First-principles data

- aluminium orthophosphate(001) [P21, #4], 9.0 Å film: vdW-DF-cx valence band maximum below the vacuum level 7.91 eV
- HgZnS2 [P3m1], (11-20) surface, 7.9 Å film: PBEsol valence band maximum below the vacuum level 5.92 eV
- InO4ScZn(11-20) [R3m, #160], 8.5 Å film: PBE valence band maximum below the vacuum level 5.12 eV
- Cs2TiCl6 [Fm-3m], (111) surface, 17.6 Å film: revTPSS valence band maximum below the vacuum level 6.68 eV
- ordered Sn0.25Ge0.75I2 [R-3m, #166], two-dimensional crystal, 3 layers: LDA valence band maximum below the vacuum level 5.62 eV
- vacancy-ordered double perovskite Cs2PtBr6 [Fm-3m], (110) surface, 11.3 Å film: PBE0@PBE valence band maximum below the vacuum level 7.56 eV
- rock-salt magnesium monosulfide(001), 12.9 Å film: BLYP valence band maximum below the vacuum level 5.08 eV
- ordered In0.5Ga0.5P(100) [Pmn21, #31], 6.1 Å film: HSE06@PBE valence band maximum below the vacuum level 5.95 eV
- rock-salt KCl [Fm-3m], (001) surface, 18.7 Å film: PBE0@PBE valence band maximum below the vacuum level 7.67 eV; vs measured: KCl (Fm-3m): ionisation energy 8.72 eV (photoelectric threshold)
- SnGe2SeTe2 [P3m1], (11-20) surface, 6.3 Å film: PBEsol valence band maximum below the vacuum level 5.00 eV
- Sb2S3, sheet, under -0.5% of biaxial strain in its plane: PBE+D3 valence band maximum below the vacuum level 5.72 eV
- BC2P, slab cut parallel to the (110) plane, about 11 Å thick ({112} on the underlying tetragonal axes), with In for the outermost B: PBEsol+D3 valence band maximum below the vacuum level 4.60 eV